Calculated properties

AlGaB2N4 (P3m1, #156), (11-20)-oriented surface, d_slab = 5.8 Å; PBE; specific surface energy: 0.23 J m⁻²
SrBaNF (R3m, #160); PBE+D4 (remark: doubtful: it includes the strain energy of another functional's geometry); formation energy per atom: -1.85 eV/atom